DFT results

With GFN1-xTB (tight binding), we obtain for rhombohedral Si₅CGe₄ (R3m, #160) (+2% biaxial strain in the (0001) plane) a density of states within about 0.2 eV of the Fermi energy of 0.054 states/eV per atom, a ΔE vs. the undeformed cell of 9.669 meV per atom and an average in-plane stress (tensile positive) of 3.681 GPa. With r²SCAN, we obtain for tetragonal SeMoO₆ (P4/mmm, #123) (at 7.5 GPa) a density of states within about 0.2 eV of the Fermi energy of 0.245 states/eV per atom. Calculations on orthorhombic ScYbSb₄ (Amm2, #38) with LDA (VWN) yield a density of states within about 0.2 eV of the Fermi energy of 0.737 states/eV per atom. Calculations on cubic GaCuNiCo (F4̄3m, #216) with PBEsol yield a density of states within about 0.2 eV of the Fermi energy of 1.213 states/eV per atom, a ⟨v_F⟩ of 2.294 10⁵ m/s, a spin polarization near the Fermi level of -58.64 % and a maximum site-projected spin moment of 0.840 μB. With WC, we obtain for trigonal MoNbN₂ (P3̄m1, #164) (+1% biaxial strain in the (11-20) plane) a density of states within about 0.2 eV of the Fermi energy of 0.407 states/eV per atom. With LDA, we obtain for hexagonal MoPF (P6̄m2, #187) a density of states within about 0.2 eV of the Fermi energy of 0.881 states/eV per atom, a spin polarization near the Fermi level of 25.49 % and a maximum site-projected spin moment of 0.365 μB. With PBEsol, we obtain for BaFeO3 (P63/mmc) a density of states within about 0.2 eV of the Fermi energy of 0.303 states/eV per atom, a spin polarization near the Fermi level of -99.98 % and a maximum site-projected spin moment of 1.673 μB. With LDA, we obtain for Ru9Rh (P-6m2) a density of states within about 0.2 eV of the Fermi energy of 0.853 states/eV per atom.